## amorphous 2:2:1 indium-gallium-zinc oxide, O atom (bonded to 1 In and 2 Ga at 1.81 to 2.09 Å), defect-free, melt-quenched sample 5
DFT-r2SCAN results
remark: such values missed their lab check; a learned potential made the glass
quadrupole coupling C_Q of ¹⁷O: 3.72 MHz
field-gradient asymmetry η: 0.81

## clean Ta(110), etch step CCl4(g) → CCl (on 4 Ta) + 3 Cl (each on 3 Ta) (CCl4 breaking its C-Cl bond), 1.23 nm² surface cell
r²SCAN+rVV10 results
remark: not checked against measurements
reaction energy (from the separated reactants to the product): -11.71 eV